HSEsol gives a 2D form of Ga6Te2SSe3 (remark: doubtful: it includes the strain energy of another functional's geometry) an energy of mixing from Ga2TeSe and Ga2SSe as such sheets of -10.06 meV/atom.